Simulation summary

- GaMe3 adsorbed on bare Ag(111), coverage 0.87 per nm², intact: r²SCAN+rVV10 minimum Ga-Ag distance between adsorbate Ga and surface Ag 2.99 angstrom, largest-magnitude change in Ga-C bond length on adsorption (signed) 0.032 angstrom